Sr2MnSi2O7 melilite, neutral Cu at an interstitial site, 48-atom supercell by PBEsol+U => total spin moment per cell 19 μB, largest atomic spin magnetic moment 4.566 μB
magnesium selenide (Pmmn, orthorhombic), Ag-for-Mg substitution (site 2 of 2), 1 of 24 replaced by TM => total spin moment per cell 1.004 μB, largest atomic spin magnetic moment 0.196 μB